First-principles data

1. WTa2S5Te (Cm, #8): r2SCAN+D3(BJ) average volume per atom 20.4 Å^3/atom
2. Fe2Co (Cmmm, #65): DFT-PBEsol density of states N(E) averaged over approximately E_F ± 0.2 eV 0.459 states/eV per atom, spin polarization ratio near the Fermi energy -13.14 %, largest local magnetic moment (spin contribution) 2.694 Bohr magnetons
3. MgZrCo (Cmcm): DFT-r2SCAN density of states N(E) averaged over approximately E_F ± 0.2 eV 0.621 states/eV per atom
4. Cd2N2SeS5 (P1, #1): vdW-DF-cx (remark: doubtful: it includes the strain energy of another functional's geometry) formation energy -0.01 eV atom⁻¹
5. YSc2InN4 (Pmmm), +2.25% biaxial strain in the (010) plane, other dimensions held: sX-LDA theoretical energy band gap 1.51 eV
6. WPd2 (Immm): DFT-PBEsol (remark: without LO-TO splitting) ω_max(Γ) 228 cm^-1
7. Zr2NbCo6Sn3 (Immm, #71): DFT-PBEsol polycrystalline longitudinal elastic wave velocity v_l 5.387 km s⁻¹, isotropic aggregate V_S 2.711 km s⁻¹, elastic Debye temperature θ_D 369.8 K
8. CdZrZn2 (P4/mmm, #123), with the lattice vectors of MgZrZn2: SOGGA density of states N(E) averaged over approximately E_F ± 0.2 eV 0.427 states/eV per atom, mean magnitude of the group velocity on the Fermi surface 6.194 10⁵ m/s
9. Zn3Ir (I4/mmm): HSEsol density of states N(E) averaged over approximately E_F ± 0.2 eV 0.244 states/eV per atom, mean magnitude of the group velocity on the Fermi surface 8.051 10⁵ m/s
10. Hf4CN3 (Pm-3m, #221): DFT (LDA) average volume per atom 11.3 Å^3/atom
11. Sc2ZrIn (Pmm2, #25): DFT (LDA) density of states N(E) averaged over approximately E_F ± 0.2 eV 0.956 states/eV per atom, mean magnitude of the group velocity on the Fermi surface 2.366 10⁵ m/s
12. MgHgZn2Te4 (P3m1, #156): DFT (LDA) (remark: doubtful: it includes the strain energy of another functional's geometry) formation energy -0.40 eV atom⁻¹